{"compound": "Mg3MnO4", "space_group": "I4/mmm", "method": "PBEsol", "remark": "not the ground state", "magnetic moment per atom [μ_B/atom]": 0.6}